Simulation summary

| Compound | Symmetry | Case | Theory | Result |
|---|---|---|---|---|
| BaB₂S₄ | #14 | T = 300 K | r²SCAN | κ-weighted median phonon group velocity for transport along the least conductive direction 1.5 km s⁻¹; median lifetime of phonons carrying heat along the worst-conducting direction 16 ps |
| CaIrO3-type NaCoF₃ | - | - | r²SCAN+U | average on-site harmonic force constant for sodium 52 N/m; average on-site harmonic force constant for cobalt 216 N/m; average on-site harmonic force constant for fluorine 99 N/m |